Calculated properties

HSE06 gives interstitial H near the interface of amorphous Al2O3 on amorphous SiO2 (2.6 Å into the amorphous Al2O3 from interface 1, bonded to 1 O at charge +1, bonded to 2 Al at charge -1) (remark: one site in one model; a metastable level; includes a wider rearrangement of the stack; the H stays a proton, with its electrons on the stack's own atoms; its depth differs with its charge; this method missed its lab check) a transition level above valence band of amorphous Al2O3 (0/-1) of 2.39 eV, a transition level below conduction band of amorphous Al2O3 (0/-1) of 3.05 eV, a transition level above valence band of amorphous SiO2 (0/-1) of 2.91 eV and a transition level below conduction band of amorphous SiO2 (0/-1) of 4.56 eV.